First-principles data

monoclinic AgGa2S3I (Cm, #8)
functional: PET-MAD-S 1.6 (machine-learned potential)
min. optical phonon freq. at Γ (imag. as negative): 30.06 cm⁻¹

triclinic P8Se11O (P1, #1)
functional: MACE-MPA-0+D3(BJ) (machine-learned potential)
min. optical phonon freq. at Γ (imag. as negative): 21.81 cm⁻¹

cubic Sn3HgS4 (P-43m, #215)
functional: PET-OMAD-S (machine-learned potential)
min. optical phonon freq. at Γ (imag. as negative): -90.42 cm⁻¹

orthorhombic La2CoSn (Pnma, #62)
functional: MACE-MPA-0 (machine-learned potential)
min. optical phonon freq. at Γ (imag. as negative): 36.28 cm⁻¹

tetragonal TiWGe (P4/nmm, #129)
functional: PET-OMat-S (machine-learned potential)
min. optical phonon freq. at Γ (imag. as negative): 91.90 cm⁻¹

tetragonal ScPd2Co (P4/mmm, #123)
functional: DFT (PBEsol)
min. optical phonon freq. at Γ (imag. as negative): 132.2 cm⁻¹

C18H10Br2N2O4 (P21/c)
functional: rVV10
remark: doubtful: the cell's symmetry or starting geometry may have kept it from a lower structure
min. optical phonon freq. at Γ (imag. as negative): 26.95 cm⁻¹

rhombohedral Pt3Te2 (R32, #155)
functional: PET-OMat-S (machine-learned potential)
min. optical phonon freq. at Γ (imag. as negative): 82.89 cm⁻¹

orthorhombic FePtPdNi (Pmm2, #25)
functional: MACE-MPA-0 (machine-learned potential)
min. optical phonon freq. at Γ (imag. as negative): 73.42 cm⁻¹

monoclinic BeZn3S3Se (Cm, #8)
functional: DFT (PBEsol)
min. optical phonon freq. at Γ (imag. as negative): 64.59 cm⁻¹
average high-frequency dielectric constant: 6.105
orientationally averaged refractive index in the long-wavelength limit: 2.471

C7H12Cl6N6O6 (C2), at 3 GPa
functional: rVV10
min. optical phonon freq. at Γ (imag. as negative): 55.15 cm⁻¹

HfTa2Zn3 (P4/mmm)
functional: DFT (PBEsol)
min. optical phonon freq. at Γ (imag. as negative): 86.52 cm⁻¹

trigonal ordered GaSe0.5S0.5 (P-3m1, #164)
functional: r²SCAN+D3(BJ)
min. optical phonon freq. at Γ (imag. as negative): 15.45 cm⁻¹

triclinic Y4AlIn3O12 (P-1, #2)
functional: MACE-MPA-0 (machine-learned potential)
min. optical phonon freq. at Γ (imag. as negative): 84.32 cm⁻¹

rhombohedral V2CrMn3 (R-3m, #166)
functional: HSE12s
min. optical phonon freq. at Γ (imag. as negative): 162.8 cm⁻¹

AuCoS2 (P63/mmc)
functional: MACE-MPA-0 (machine-learned potential)
min. optical phonon freq. at Γ (imag. as negative): 39.44 cm⁻¹

PbMn2F6 (P-31m)
functional: PET-OMat-S (machine-learned potential)
min. optical phonon freq. at Γ (imag. as negative): 76.25 cm⁻¹

rhombohedral ScInGaCoO6 (R3, #146)
functional: PET-OMat-S (machine-learned potential)
min. optical phonon freq. at Γ (imag. as negative): 144.7 cm⁻¹

tetragonal Ba2GaAgO4 (P4/mmm, #123)
functional: SevenNet-0 (machine-learned potential)
min. optical phonon freq. at Γ (imag. as negative): 69.64 cm⁻¹

tetragonal NbFeIr2 (P4/mmm, #123)
functional: HSE06 hybrid DFT
remark: doubtful
min. optical phonon freq. at Γ (imag. as negative): 92.79 cm⁻¹

tetragonal Pd6NiAg (P4/mmm, #123)
functional: DFT (PBEsol)
min. optical phonon freq. at Γ (imag. as negative): 103.8 cm⁻¹

trigonal TiZrSnSe6 (P312, #149)
functional: rev-vdW-DF2
min. optical phonon freq. at Γ (imag. as negative): 37.26 cm⁻¹

alpha-UCdO4, (0001)-plane biaxial strain: +4.5%, cell clamped out of plane
functional: r2SCAN meta-GGA
min. optical phonon freq. at Γ (imag. as negative): 67.47 cm⁻¹
average high-frequency dielectric constant: 6.316
orientationally averaged refractive index in the long-wavelength limit: 2.513
double refraction (ne − no): -0.285

monoclinic C8H18N2O4 (C2/m, #12), at a pressure of 1.5 GPa
functional: PET-OMat-S+D3(BJ) (machine-learned potential)
min. optical phonon freq. at Γ (imag. as negative): -116.5 cm⁻¹

La2Rh3Hg (R-3m)
functional: PET-MAD-S 1.6 (machine-learned potential)
min. optical phonon freq. at Γ (imag. as negative): 44.84 cm⁻¹

orthorhombic Cd2PtSn (Cmc2_1, #36)
functional: MACE-MPA-0 (machine-learned potential)
min. optical phonon freq. at Γ (imag. as negative): 42.90 cm⁻¹

Sr2RuZrO6 (P4/mmm)
functional: SevenNet-l3i5 (machine-learned potential)
min. optical phonon freq. at Γ (imag. as negative): -72.02 cm⁻¹

hexagonal CsTaBr3 (P6_3/mmc, #194)
functional: DFT (PBEsol)
min. optical phonon freq. at Γ (imag. as negative): -205.1 cm⁻¹

trigonal BaSr2Ti3O9 (P-3m1, #164)
functional: SevenNet-0 (machine-learned potential)
min. optical phonon freq. at Γ (imag. as negative): -160.8 cm⁻¹

trigonal W2VCo2Si4 (P3m1, #156)
functional: PET-OMat-S (machine-learned potential)
min. optical phonon freq. at Γ (imag. as negative): -38.11 cm⁻¹

tetragonal EuMg2Ag4 (I4/mmm, #139)
functional: SevenNet-0 (machine-learned potential)
min. optical phonon freq. at Γ (imag. as negative): 51.32 cm⁻¹

tetragonal CsO2 (I4/mmm, #139), (001) in-plane biaxial strain of +1.2%
functional: DFT (PBEsol)
min. optical phonon freq. at Γ (imag. as negative): 118.1 cm⁻¹